Calculations on SiGe (F-43m) with Cd replacing 3.12% of the Si atoms (7.3×10²⁰ cm⁻³) (long-range-ordered alloy, regularly spaced neutral dopants, constrained to the pristine r2SCAN cell, no SO coupling) with LAK on r²SCAN geometries (remark: not checked against measurements) yield a calculated forbidden energy gap of the dopant-free host of 1.112 eV.
With DFT (r2SCAN), we obtain for cubic SrTiO$_{3}$ (Pm-3m) doped with W on 12.5% of the Ti sites (2.1×10²¹ cm⁻³) (neutral dopants in a periodic supercell, undoped r2SCAN lattice parameters, without SOC) (remark: not checked against measurements) a calculated forbidden energy gap of the dopant-free host of 2.279 eV.
With LAK on r²SCAN geometries, we obtain for InAlP$_{2}$ (P-4m2) with S replacing 3.12% of the P atoms, i.e. 6.8×10²⁰ S atoms per cm³ (long-range-ordered alloy, regularly spaced neutral dopants, constrained to the pristine r2SCAN cell, no SO coupling) (remark: not checked against measurements) a calculated forbidden energy gap of the dopant-free host of 2.322 eV.
With DFT (r2SCAN), we obtain for AlAs (F-43m) with S on 3.12% of the As sites (6.8×10²⁰ cm⁻³) (periodic array of neutral dopants, at the undoped r2SCAN lattice, no spin-orbit coupling) (remark: not checked against measurements) a calculated forbidden energy gap of the dopant-free host of 1.807 eV.
With HSE06 on r²SCAN geometries, we obtain for crystalline AlSb (F-43m) containing 6.25 Si_Al impurities per hundred Al sites (1.1×10²¹ cm⁻³) (ordered neutral dopants, r2SCAN+rVV10 lattice parameters of the pristine host, spin-orbit coupling neglected) (remark: not checked against measurements) a calculated forbidden energy gap of the dopant-free host of 1.738 eV.
With DFT (r2SCAN), we obtain for Ge-substituted InN (P63mc, In-site dopant fraction 6.25%, dopant concentration 2.0×10²¹ cm⁻³) (neutral dopants in a periodic supercell, undoped r2SCAN lattice parameters, without SOC) (remark: not checked against measurements) a calculated forbidden energy gap of the dopant-free host of 0.069 eV.